With vdW-DF-C09, we obtain for Al₄Te₃Se₃ in Cm a volume per atom of 29.6 Å³/atom. With rigid-ion Morse (force field), we obtain for ZrSnO₄ in P4̄2₁m a volume per atom of 12.4 Å³/atom. With rVV10, we obtain for Er2CCl2 in P-3m1 a volume per atom of 21.5 Å³/atom. Calculations on NiPbH₆ in R3̄m with DFT-PBEsol (remark: without LO-TO splitting) yield a highest optical phonon frequency at Γ of 1938 cm⁻¹. Calculations on ZrPt₅Co₂ in I4/mmm with DFT-PBEsol yield a bulk modulus B0 of 245 GPa. Calculations on Zr₂WAl in P4/mmm with PET-MAD-S 1.6 (machine-learned potential) yield a VRH shear modulus G of 39.06 GPa, a polycrystalline Young's modulus (Hill) of 104.9 GPa, a C11 of 154.8 GPa, a C12 of 95.03 GPa, a C13 of 88.33 GPa and a C33 of 147.1 GPa. With DFT-PBEsol, we obtain for LaAg₅ in F4̄3m a bulk modulus B0 of 96 GPa. Calculations on magnesium orthostannate (Mg₂SnO₄) in C2/m (+1.5% uniaxial deformation along [100], cell otherwise fixed) with DFT (LDA) yield a hole eff. mass (directional harmonic avg.) of 2.198 m_0.